compound  system  functional  remark  change in adsorption energy from the clean surface (positive if weaker) [eV]
MoO2Cl2 adsorbed on B-precovered Mo(110) with 23.2 B atoms per nm²  in-plane cell area 1.12 nm²  rev-vdW-DF2  this method missed its lab check on clean surfaces; it may split as it lands  3.16
Ru(PF3) adsorbed on the Ru(0001) surface precovered with 5.9 × 10^14 CO/cm²  in-plane cell area 1.02 nm²  r2SCAN+rVV10//rev-vdW-DF2  the same calculation in rev-vdW-DF2 missed its lab check on clean surfaces; a bond is so stretched that an adsorbate may be little more than its pieces; a ligand is bound by another atom than usual  0.50